Calculated properties

With r²SCAN molecular dynamics, we obtain for the recoil ejection of HfF5 from the surface of initially bare monoclinic HfO2(-111), then modified (O replaced by 2 F: 10.7 per nm²) (kick along the outward normal to the group HfF5 as a whole with ligands that it shared with its neighbours, which has 2 Hf-F and 3 F-Hf bonds to the surface and whose Hf lies 1.89 Å below the highest atom, 1.31 nm² cell at 0 K) (remark: not checked against measurements; may be off, as the trajectory didn't conserve energy well) a residual outward E_trans of escaped HfF₄ (est., E_recoil = 8.789 eV) of 0.62 eV.